Simulation summary

Crystal; Space group; System; Theory; Remark; Result
rutile titanium dioxide; -; Ti-site Mo (MoTi), charge +1, spin 1/2, about Cs symmetry, nucleus: Ti with 6 O at 1.93 to 2.01 Å, 3.61 Å from the atom with the most spin, mean of 2 alike; r2SCAN on HSE06 geometries; "hardly checked against measurements for such a metal; its structure isn't quite that of the measured centre; in a test radical the isotropic part was over 25% off the all-electron value"; "isotropic hyperfine parameter a for ⁴⁷Ti -4.22 MHz; ⁴⁷Ti anisotropic hyperfine coupling b (A∥ = a + 2b) -0.49 MHz"
wurtzite aluminum nitride; #186; Ti–Hf complex (TiAl–HfAl), charge 0, spin 1, about C1 symmetry, nucleus: Ti with 4 N at 1.99 to 2.11 Å, part of the defect and with the most spin; PBEsol on HSE06 geometries; "transition-metal guests' couplings missed their lab check; much of the isotropic part may be the PAW potential's error; the orbital term is left out, and may be large"; isotropic hyperfine parameter a for ⁴⁷Ti 8.70 MHz